With DD-PBE0, we obtain for interstitial H in amorphous In-Ga-Zn-O with an In:Ga:Zn atomic ratio of 10:1:1 (177-atom model no. 6, EF = E_CBM, chemical potential from ½H2) (remark: a learned potential made the glass; not checked against measurements; includes a lasting rearrangement of the glass) a lowest formation energy over all sites for a hydroxyl next to two trapped electrons at charge -1 of 0.98 eV.
Calculations on the dissociation of Ni(CH3N(CH3)CHCH(CH3)O)* into Ni* and CH3N(CH3)CHCH(CH3)O* on Si-terminated NiSi2(111) with rev-vdW-DF2 (remark: this method missed its lab check) yield an energy barrier for the surface reaction from the adsorbed initial state of 0.65 eV.
Calculations on a surface Ru atom (bonded to 6 Al and 4 Ru, and to Br of the adsorbate; level with the adsorbate-free surface's top heavy atom; one of 3 alike) beside reacted SiBr4 (split into BrSi (on Ru), 2 × Br (on Al and Ru) and Br (on Ru)) on clean (110) surface of RuAl (areal coverage of 1.00 per square nanometer) with r²SCAN on r²SCAN+rVV10 geometries (remark: other products may be lower) yield a ground-state Bader charge of Ru of -1.61 e, a QTAIM charge of Ru in the presence of the core hole, including the hole's charge of -1.48 e and a max–min spread in initial-state Ru 3d5/2 chemical shifts among like atoms of 0.05 eV.
Calculations on Pt(MeCp)Me3 adsorbed on Si(100)-(2×1), with one OH and one H on each dimer, and every OH on the same side of the row (coverage 0.85 per nm², intact) with RPBE-D3//r²SCAN+rVV10 (remark: not checked against measurements) yield an Ead (negative values indicate attraction to the surface) of -0.62 eV.
With transition-state theory on optB88-vdW//r²SCAN+rVV10, we obtain for tricarbonyl(trimethylenemethane)ruthenium adsorbed on a full inhibitor layer of 1-hexyne (bound by BuCCH → C6H9* + ½ H2; 6.3 per nm²), less one molecule per cell, on clean (0001) surface of ruthenium (in-plane cell area 1.57 nm²) (remark: not checked against measurements; with estimated vibrations) a log10(k_des/s⁻¹) for molecular desorption at 150 °C of 12.2.
With scalar-relativistic MP2, we obtain for a free pair of neutral hydrogen and iron atoms (lowest-energy electronic solution found, vs. two non-interacting atoms) (remark: not checked against measurements; less sure, as one determinant describes the pair poorly) a pair interaction energy at an interatomic distance of 1.1 Å of 0.596 eV, a pair interaction energy at an interatomic distance of 1.2 Å of -0.617 eV and a pair interaction energy at an interatomic distance of 1.3 Å of -1.320 eV.
Calculations on a Ga atom (in CH3Ga; bonded to C, and to 2 O of the surface) of the adsorbed product of the step O-H* + O-GaMe2* → (O)2GaMe* + CH4 (earlier: GaMe3 binds at O-H and loses Me as CH4) on a-SiO2 (4.1 OH/nm²) (areal coverage of 0.69 per square nanometer) with r²SCAN on r²SCAN+rVV10 geometries (remark: one small patch, and a learned potential made the glass; the surface is metastable, as it has a lower form; the product may have lower forms) yield a ground-state Bader charge of Ga of 1.68 e, a QTAIM charge of Ga in the presence of the core hole, including the hole's charge of 2.03 e and an extra electrons in the adsorbate's Bader volumes with the core hole relative to the ground state (overestimate of charge transfer) of 0.37.
Calculations on a C_i-N_i pair in 4H-SiC (4H polytype, charge +1, Cs symmetry, local vibrational mode: the 4th highest of 5, mainly a stretch of Si-C) with DFT-r2SCAN (remark: may lie within the host's longitudinal optical band) yield a fractional contribution to the mode kinetic energy from one C neighbor 1.42 Å from the defect's C of 0.34, a kinetic energy distribution (KED) fraction for the C atom in the defect of 0.17, a kinetic energy fraction of the mode localized on a Si neighbor at 1.71 Å from the defect C of 0.16 and a fractional contribution to the mode kinetic energy from one C neighbor 1.34 Å from the defect's C of 0.08.
With B2GP-PLYP-D3(BJ)//ωB97X-D3(BJ), we obtain for the gas-phase dissociative electron attachment e⁻ + AlCp → Al + Cp⁻ (remark: not checked against measurements) a minimum energy thermochemically required for the reaction at 0 K of 2.17 eV.
With r²SCAN+rVV10 with PBEsol's Born charges and ε∞, we obtain for RP Sr5Ti4O13 (stress-free, space group Ccce, the ideal Ruddlesden-Popper cell's axes a ≤ b, single domain at 0 K and fixed strain) (remark: this method missed its lab check; functionals disagree on whether it's polar; the soft mode is very sensitive to the pseudopotentials) a differential permittivity along b averaged over fields from −1 to +1 MV/cm of 167, an electric-field-induced polarisation in the b direction under 1 MV/cm of 14.71 μC cm⁻² and an energy-storage density W at E = 1 MV/cm (E ∥ b) of 5.14 J/cm³.
With r²SCAN with HSE06 band edges, we obtain for an In_Sc center in cubic Sc2O3 (Ia-3) (Wyckoff 8a site, 6-fold coordinated by O, mean neighbour distance 2.12 Å) (remark: such peaks were too low in GaN) a vertical emission energy for radiative hole capture by the -2 state of 3.45 eV.
Calculations on gaseous GeFBr (name: bromofluorogermylene) with ωB97X-D3(BJ) yield a Ge Hirshfeld charge of 0.42 e, a F Hirshfeld charge of -0.25 e and a Br Hirshfeld charge of -0.17 e.